Calculated properties

amorphous Fe69B26W5 | r²SCAN (remark: a learned potential made the glass) | density 8.136 g/cm³ | mean coordination 12.0 | mean bond length 2.450 Å | formation energy 0.0288 eV/atom
glassy S₅₀Se₄₃Ge₇ | r2SCAN with HSE06's shift (remark: a learned potential made the glass; this method failed a lab check: Tauc gap, between like materials) | calculated Tauc gap 2.01 eV